Calculated properties

## C (Fd-3m), S on C's site next to interstitial H, charge -1, atom: C with 3 C at 1.45 to 1.54 Å and 1 S at 1.71 Å, 1.7 Å from the defect
HSE06 ΔSCF on r2SCAN geometries results
remark: such values missed their lab check; one k-point can split like atoms by about 0.3 eV
ΔE_B(C 1s) relative to the perfect crystal: -2.53 eV

## a-In2O3:H_i, +1 charge state, OH with O bonded to In×3 (2.22/2.30/2.38 Å), d(H···O) = 1.86 Å to the next O
DFT (r2SCAN) results
remark: a learned potential made the glass; this method's wavenumbers just missed their lab check
harmonic ν(O-H): 3451 cm⁻¹
bond length d(O-H): 0.980 Å
q_Bader(H): 0.58 e

## gas-phase dissociative ionization e⁻ + BMe3(NMe3) → BMe3⁺ + NMe3 + 2 e⁻
CCSD(T)//ωB97X-D3(BJ) results
remark: not checked against measurements
thermodynamic threshold energy at 0 K: 10.73 eV

## amorphous InGaO_x (In/Ga = 1/1), O atom (bonded to 3 In and 1 Ga; 3.94 Å from the defect) at an O vacancy (charge +2; the missing O was bonded to 3 In and 1 Ga; nearest metals In at 2.0 Å, In at 2.1 Å, Ga at 2.3 Å, In at 2.5 Å and Ga at 3.3 Å)
LAK on r2SCAN geometries results
remark: such values missed their lab check; a learned potential made the glass
C_Q(¹⁷O): -2.46 MHz

## Cl loss from Al(CH3)2Cl* to give Al(CH3)2* and Cl* on the Al-terminated (110) facet of Al3Ta already carrying 17.9 Ta adatoms per nm², simulation cell of 1.4 nm² in the surface plane
RPBE//rev-vdW-DF2 results
remark: a bond is so stretched that an adsorbate may be little more than its pieces; an adsorbed state may be short-lived; it may split as it lands; no saddle was found on the path
top of the proposed energy profile, referenced to the adsorbed reactant: 0.29 eV

## hydroxylated α-cristobalite SiO2(101) (single silanols, 4.9 OH/nm²), reaction O-AlMe2* + MeNH2 → O-AlMe(NHMe)* + CH4 (co-reactant's ligand exchange; following O-H* + AlMe3 → O-AlMe2* + CH4; the grafted Al is bonded to one O and one OH of the surface), periodic cell with a 1.63 nm² cross section
r2SCAN+rVV10 results
remark: this method missed its lab check on barriers
E(TS) − E(adsorbed reactants): 0.85 eV
energy of the transition state with respect to the infinitely separated reactants: -0.30 eV
reverse activation energy relative to the adsorbed products: 0.28 eV

## GaAl3P4 (P-43m), Ba on Ga's site, an ordered alloy
DFT (r2SCAN) results
Bader charge of the Ba atom in charge state 0: 1.31 e
Bader charge of the Ba atom in charge state -1: 1.30 e

## acetylacetone (enol) adsorbed on GaN(10-10), with one NH2 on each top Ga and one H on each top N, molecularly adsorbed at 1.01 per nm²
HSE06-D3//r2SCAN+rVV10 results
remark: not checked against measurements; at best metastable, as a reacted form is lower in r2SCAN+rVV10
adsorption energy, negative when adsorption is favourable: -0.58 eV